H at the Σ11 (332)[1-10] symmetric tilt grain boundary in fcc Cu (one solute atom per 1.20 nm²) was studied in r²SCAN (remark: this method missed its lab check), where its segregation energy from an interstitial site in bulk Cu (negative if bound) (most stable site) equals -0.18 eV.